| formula | space group | system | theory | result |
|---|---|---|---|---|
| trigonal V3Se2Te4 | P3m1 | at the lattice parameters of Mo3Se2Te4 | MS0 | magnetic moment 0.35 μB/atom |
| rhombohedral Ti4CrN5 | R-3m | - | DFT-PBEsol | formation energy -1.68 eV/atom |